Calculated properties

NiAs-type SnCu, gold replacing copper, substituted fraction x = 1/16 by hybrid DFT (HSE06) → density of states within about 0.4 eV of the Fermi level 0.251 states/eV per atom
ordered LaSe₀.₅S₀.₅ (P4/mmm, no. 123), chlorine replacing sulfur, substituted fraction x = 1/8 by DFT-PBEsol → density of states within about 0.4 eV of the Fermi level 0.582 states/eV per atom
BaAu₂Ga₂ (I4/mmm, no. 139), silver replacing gold, substituted fraction x = 1/10 by r2SCAN+SOC → density of states within about 0.4 eV of the Fermi level 0.496 states/eV per atom
In2Se (P63/mmc) by r2SCAN+SOC (remark: doubtful) → density of states within about 0.4 eV of the Fermi level 0.256 states/eV per atom